First-principles data

LiMgMnIn13GaAs16 (P1), (10-1) surface / RPBE (remark: relaxed again to a volume 8% larger than its try's) / RPBE adsorption energy of H -0.36 eV
LaY3Hf2Ta2N10 (P1, #1) / HSEsol / theoretical smallest direct gap 1.10 eV / ρ 9.06 g cm⁻³ / decomposition energy ΔEd (compound minus competing phases) 24 meV/atom